optB88-vdW//rev-vdW-DF2 predicts that the reaction Rh(acac)(CO)2* → Rh(acac)(CO)* + CO* on Rh(111) precovered with 5.7 NH per nm² (1.57 nm² cell, acac: acetylacetonate) (remark: the same calculation in rev-vdW-DF2 missed its lab check on clean surfaces' barriers) has an intrinsic activation energy of the surface step, from the adsorbed reactant of 0.34 eV, an E_TS relative to the gas-phase reactant of -2.19 eV and a transition-state energy relative to that on the clean surface, both referenced to the gas phase of 0.83 eV.
RPBE//rev-vdW-DF2 gives the reaction MoOCl4* → MoCl4* + O* on Mo(110) precovered with 5.3 Cl per nm² (1.12 nm² cell) (remark: the layer rearranges into a higher form than its reference, and a lower one may exist; it may split as it lands; the saddle has no imaginary mode on a rigid slab; the barrier may be too low, as DFT didn't follow the whole path) an intrinsic activation energy of the surface step, from the adsorbed reactant of 0.51 eV and a reverse activation barrier from the separately adsorbed products of 1.18 eV.
rev-vdW-DF2 gives the elementary step TiF2* → TiF* + F* on the Al-terminated (110) surface of γ-TiAl (remark: this method missed its lab check) an intrinsic activation energy of the surface step, from the adsorbed reactant of 1.14 eV.
RPBE//rev-vdW-DF2 predicts that the reaction W(cyclo[CCHCHCHCH])(Cp)* → W(Cp)* + cyclo[CCHCHCHCH]* on W(110) has an intrinsic activation energy of the surface step, from the adsorbed reactant of 0.86 eV.
optB88-vdW//rev-vdW-DF2 gives the reaction Ru(C6H6)(chd)* → Ru(chd)* + C6H6* on Ru(0001) precovered with 7.5 NH per nm² (1.59 nm² cell, chd: 1,3-cyclohexadiene) (remark: the same calculation in rev-vdW-DF2 missed its lab check on clean surfaces' barriers; the path may rise further; only an estimate, as no saddle converged) an intrinsic activation energy of the surface step, from the adsorbed reactant of 1.38 eV and an E_TS relative to the gas-phase reactant of 0.33 eV.
rev-vdW-DF2 predicts that the splitting of surface-bound Si2H6 into adsorbed SiH3SiH2 and one hydrogen adatom on the silicon-terminated (112) face of tetragonal MoSi2 precovered with 12.1 oxygen atoms per square nanometer (1.24 nm² cell) (remark: this method missed its lab check on clean surfaces' barriers; the surface itself rearranges; the layer has a lower arrangement that the search missed; may include a further rebuilding of the surface) has an intrinsic activation energy of the surface step, from the adsorbed reactant of 1.16 eV and a reverse activation barrier from the separately adsorbed products of 1.37 eV.
optB88-vdW//rev-vdW-DF2 gives the detachment of one carbon atom from a C4* star to form CCC* and C* on Mo3Si(110) with Si termination (star-C4: three bare carbon atoms around a fourth) (remark: the same calculation in rev-vdW-DF2 missed its lab check; the surface itself rearranges) an intrinsic activation energy of the surface step, from the adsorbed reactant of 0.30 eV.
optB88-vdW//rev-vdW-DF2 predicts that the reaction Ru(CO)2* → Ru(CO)* + CO* on Al-terminated RuAl(100) (remark: the same calculation in rev-vdW-DF2 missed its lab check) has an intrinsic activation energy of the surface step, from the adsorbed reactant of 1.98 eV.